Computed values

Task: estimate the vdW-DF-cx result for HfGeTe (space group P4/nmm).
Answer: lowest zone-centre optical mode frequency 77 1/cm and frequency of the highest optical mode at q = 0 neglecting LO–TO splitting 212 1/cm